Q: What does r²SCAN+rVV10 give for K4LaCe3S8 (R-3m)?
A: The magnetization M is 0.19 μB/atom.

Task: estimate the r²SCAN+U result for Li4MnPtO6 (C2).
Answer: magnetization M 0.25 μB/atom

Task: estimate the DFT (r2SCAN) result for Ni3Pt12Zn (P4/mmm).
Answer: magnetization M 0.00 μB/atom

Task: estimate the DFT (r2SCAN) result for RuPO4 (Cmcm).
Answer: magnetization M 0.00 μB/atom

Q: What does DFT (r2SCAN) give for Cs2Rb3PuO6 (C2/m)?
A: The magnetization M is 0.08 μB/atom.

Task: estimate the DFT (r2SCAN) result for PtRhO4 (Cmmm).
Answer: magnetization M 0.15 μB/atom

Task: estimate the r²SCAN+U result for Li2MnF4 (P4322).
Answer: magnetization M 0.71 μB/atom

Q: What does DFT (r2SCAN) give for MgNpO4 (Cmmm)?
A: The magnetization M is 0.00 μB/atom.